When B4As2BiSb [P-42m] is calculated with PBEsol (remark: doubtful: it includes the strain energy of another functional's geometry), the mixing enthalpy with respect to P-4m2 B2AsSb and P-4m2 B2AsBi is 3.182 meV per atom.